First-principles data

formula  symmetry  system  theory  remark  result
face-centered cubic molybdenum  -  -  LDA  doubtful: the cell is unstable against strain in DFT  elastic stiffness constant C11 135.8 GPa; elastic stiffness constant C12 332.0 GPa; elastic stiffness constant C44 -2.29 GPa
EuPdCdCu  F-43m  -  MACE-MPA-0 (machine-learned potential)  -  elastic stiffness constant C11 68.27 GPa; elastic stiffness constant C12 52.83 GPa; elastic stiffness constant C44 -8.53 GPa
Co3GeSi4  R3  -  MACE-MPA-0 (machine-learned potential)  doubtful: it relaxed to a cell whose proportions differ from the given one's by over 8%  elastic stiffness constant C11 103.8 GPa; elastic stiffness constant C12 252.6 GPa; elastic stiffness constant C13 127.2 GPa; elastic stiffness constant C33 168.4 GPa; elastic stiffness constant C44 -22.18 GPa
FePtSe2  P-3m1  -  MACE-MPA-0 (machine-learned potential)  -  elastic stiffness constant C11 76.48 GPa; elastic stiffness constant C12 62.58 GPa; elastic stiffness constant C13 26.71 GPa; elastic stiffness constant C33 110.6 GPa; elastic stiffness constant C44 -17.44 GPa
PbHgTe2  R-3m  -  MACE-MPA-0 (machine-learned potential)  -  elastic stiffness constant C11 43.92 GPa; elastic stiffness constant C12 44.63 GPa; elastic stiffness constant C13 32.19 GPa; elastic stiffness constant C33 55.76 GPa; elastic stiffness constant C44 -4.98 GPa
HfSi4C5  I-4m2  -  PBE  doubtful: the cell is unstable against strain in DFT  elastic stiffness constant C11 424.0 GPa; elastic stiffness constant C12 27.84 GPa; elastic stiffness constant C13 120.6 GPa; elastic stiffness constant C33 346.1 GPa; elastic stiffness constant C44 -12.94 GPa
KRbCu2O3  R-3m  -  MACE-MPA-0 (machine-learned potential)  -  elastic stiffness constant C11 79.92 GPa; elastic stiffness constant C12 59.09 GPa; elastic stiffness constant C13 -11.51 GPa; elastic stiffness constant C33 17.37 GPa; elastic stiffness constant C44 -0.04 GPa
magnesium titanate (MgTiO3)  P4mm  -  SevenNet-l3i5 (machine-learned potential)  doubtful: the cell is unstable against strain in DFT  elastic stiffness constant C11 158.8 GPa; elastic stiffness constant C12 25.15 GPa; elastic stiffness constant C13 32.25 GPa; elastic stiffness constant C33 77.84 GPa; elastic stiffness constant C44 -96.75 GPa
HfSiC2  R3m  -  PBEsol  doubtful: the cell is unstable against strain in DFT  elastic stiffness constant C11 295.0 GPa; elastic stiffness constant C12 97.24 GPa; elastic stiffness constant C13 99.35 GPa; elastic stiffness constant C33 373.8 GPa; elastic stiffness constant C44 -10.72 GPa
CeLaTa2S2  P4mm  -  SevenNet-l3i5 (machine-learned potential)  -  elastic stiffness constant C11 117.2 GPa; elastic stiffness constant C12 105.4 GPa; elastic stiffness constant C13 56.13 GPa; elastic stiffness constant C33 93.59 GPa; elastic stiffness constant C44 -42.23 GPa
PbHgS2  R-3m  -  PET-MAD-S 1.6 (machine-learned potential)  doubtful: the cell is unstable against strain in DFT  elastic stiffness constant C11 77.91 GPa; elastic stiffness constant C12 67.49 GPa; elastic stiffness constant C13 49.00 GPa; elastic stiffness constant C33 89.96 GPa; elastic stiffness constant C44 -3.17 GPa
AgCuPdGe  F-43m  -  PET-MAD-S 1.6 (machine-learned potential)  -  elastic stiffness constant C11 114.7 GPa; elastic stiffness constant C12 121.4 GPa; elastic stiffness constant C44 52.81 GPa
Sc2GaN3  P-3m1  at the lattice parameters of Sc2InN3  PET-MAD-S 1.6 (machine-learned potential)  -  elastic stiffness constant C11 298.8 GPa; elastic stiffness constant C12 77.47 GPa; elastic stiffness constant C13 28.97 GPa; elastic stiffness constant C33 347.2 GPa; elastic stiffness constant C44 46.94 GPa
tetragonal strontium carbide  -  -  r²SCAN  -  elastic stiffness constant C11 90.51 GPa; elastic stiffness constant C12 31.73 GPa; elastic stiffness constant C13 14.55 GPa; elastic stiffness constant C33 186.4 GPa; elastic stiffness constant C44 -0.45 GPa
Cd2AsCl  R-3m  -  PET-OMat-S (machine-learned potential)  -  elastic stiffness constant C11 62.16 GPa; elastic stiffness constant C12 38.00 GPa; elastic stiffness constant C13 30.35 GPa; elastic stiffness constant C33 49.03 GPa; elastic stiffness constant C44 4.29 GPa
hcp tantalum  P63/mmc  -  PET-OMAD-S (machine-learned potential)  -  elastic stiffness constant C11 -263.7 GPa; elastic stiffness constant C12 680.1 GPa; elastic stiffness constant C13 174.0 GPa; elastic stiffness constant C33 282.4 GPa; elastic stiffness constant C44 -4.44 GPa